PET-OMat-S (machine-learned potential) gives La2SbSe [Fd-3m, no. 227] a bulk modulus of 59 GPa. r²SCAN predicts that GaAl4Sb2As3 [I-4m2, no. 119] has a bulk modulus of 67 GPa. PET-OMat-S (machine-learned potential) gives Zr2Co2Cu [Immm, no. 71] a bulk modulus of 144 GPa. PET-MAD-S 1.6 (machine-learned potential) gives LaCuSb [P6_3/mmc, no. 194] a bulk modulus of 64 GPa. PET-OMat-S (machine-learned potential) gives Ba3NbFe2S9 [P-3m1, no. 164] a bulk modulus of 60 GPa. MACE-MPA-0 (machine-learned potential) predicts that K7CuO4 [Imm2, no. 44] (remark: doubtful: it relaxed to a cell whose proportions differ from the given one's by over 8%) has a bulk modulus of 18 GPa. r²SCAN gives CoPTe [P2_13, no. 198] (remark: doubtful) a bulk modulus of 116 GPa. GGA-PBEsol predicts that Ca2SbH [P4/nmm, no. 129] has a bulk modulus of 45 GPa. GGA-PBEsol predicts that Mg2Hg2S3Se [Cmm2, no. 35] (on the lattice of Mg2Cd2S3Se) has a bulk modulus of 59 GPa. PET-OMAD-S+D3(BJ) (machine-learned potential) gives Hf2N2BrI [Pmm2, no. 25] a bulk modulus of 51 GPa. PET-MAD-S 1.6 (machine-learned potential) gives Ti6CuTe2 [P-62m, no. 189] a bulk modulus of 122 GPa. HSE predicts that BeCdGeO4 [I-4] has a bulk modulus of 109 GPa.